{"compound": "CsCl2", "space_group": "C2/m", "method": "RPA@r2SCAN", "remark": "doubtful: it includes the strain energy of another functional's geometry", "formation energy [eV per atom]": -1.5}
{"compound": "tetragonal AlSeTi", "space_group": "P4/nmm, tetragonal", "method": "optB88-vdW", "formation energy [eV per atom]": -0.7}
{"compound": "BaAl2Si2", "space_group": "P-3m1", "method": "HSE06", "remark": "doubtful: it includes the strain energy of another functional's geometry", "formation energy [eV per atom]": -0.3}
{"compound": "InGa2P3", "space_group": "Cc", "method": "r2SCAN+D3(BJ)-ATM", "remark": "doubtful: it includes the strain energy of another functional's geometry", "formation energy [eV per atom]": -0.5}
{"compound": "HfZr3Au2", "space_group": "P4mm", "method": "r2SCAN", "formation energy [eV per atom]": -0.5}
{"compound": "NaRbTe", "space_group": "P-62m", "method": "MACE-MPA-0 (machine-learned potential)", "formation energy [eV per atom]": -0.8}
{"compound": "Eu2Pd3", "space_group": "Immm", "method": "MACE-MPA-0 (machine-learned potential)", "formation energy [eV per atom]": -0.7}
{"compound": "MgGe2Zn4O7", "space_group": "R3m", "method": "PBEsol", "formation energy [eV per atom]": -1.4}
{"compound": "NaLi2Sb", "space_group": "R3m", "method": "LDA", "formation energy [eV per atom]": -0.5}
{"compound": "hexagonal BaCu₂", "space_group": "P6/mmm, hexagonal", "method": "LDA", "formation energy [eV per atom]": 0.0}
{"compound": "trigonal AlAs₂In₃P₂", "space_group": "P3m1, trigonal", "method": "TPSS", "remark": "doubtful: it includes the strain energy of another functional's geometry", "formation energy [eV per atom]": -0.3}
{"compound": "tetragonal ordered PbS₀.₆Te₀.₄", "space_group": "I-4m2, tetragonal", "method": "r2SCAN", "formation energy [eV per atom]": -0.4}
{"compound": "BeCd2Se3", "space_group": "P3m1", "method": "r2SCAN", "formation energy [eV per atom]": -0.7}
{"compound": "tetragonal BaP₄Pd₂", "space_group": "I4/mmm, tetragonal", "method": "PET-OMat-S (machine-learned potential)", "formation energy [eV per atom]": -0.7}
{"compound": "hexagonal LaPRh", "space_group": "P-6m2, hexagonal", "method": "r2SCAN", "formation energy [eV per atom]": -1.4}
{"compound": "cubic FeLaO₆Sr₂", "space_group": "Fm-3m, cubic", "method": "PBEsol", "remark": "not the ground state", "formation energy [eV per atom]": -2.4}